DFT results

Ca2FeAlPO3 (space group P4/nmm) by r2SCAN → maximum magnetic moment on an individual atom 2.26 μB, saturation magnetization 0.00 T, unsigned degree of spin polarisation at EF 0.0 %, energy gain of the FM state over the most stable alternative spin configuration -160 meV per magnetic atom
K2GdAlSe4 (space group I-42m) by r²SCAN+rVV10 → maximum magnetic moment on an individual atom 6.99 μB, saturation magnetization 0.37 T, energy gain of the FM state over the most stable alternative spin configuration 0.0 meV per magnetic atom